Calculated properties

Formula  Case  Method  Remark  Change in oxygen K-edge X-ray absorption onset energy from that of the same atom without the defect [eV]  Defect-induced shift of the same atom's O K-edge absorption centroid [eV]
a-InGaZnO₄ at a low density of 5.24 g/cm³  O atom (neighbours Ga at 1.79 Å (which has 4 O), Ga at 1.79 Å (4 O); 2.98 Å from the defect) at an O vacancy (charge +2; the missing O was bonded to 2 In and 2 Zn; nearest metals Zn at 2.3 Å, Zn at 3.1 Å, In at 3.1 Å and In at 3.2 Å)  LAK with a full core hole on r2SCAN geometries  such values missed their lab check; a learned potential made the glass  -0.94  -0.54